Computed values

amorphous InGaZnO4 of low density (5.24 g/cm³), O atom (neighbours Ga at 1.82 Å (which has 4 O), Ga at 1.85 Å (4 O), Zn at 1.94 Å (4 O)), defect-free, quenched sample 7 by LAK ΔSCF on r2SCAN geometries (remark: not checked against measurements; a learned potential made the glass) -> ΔBE(O 1s) relative to the O mean in the defect-free film 0.51 eV
bare Si(100), with buckled dimers (p(2×2)), O atom (in CHO2; bonded to C) of reacted HCOOH (split into CHO2 (on Si) and H (on Si)), coverage 0.85 per nm² by HSE06 ΔSCF on r2SCAN+rVV10 geometries (remark: not checked against measurements; other products may be lower; less sure, as electrons probably drifted into a level that the hole pulls down) -> O 1s CLS vs. C-bonded O in gas-phase HCOOH -2.01 eV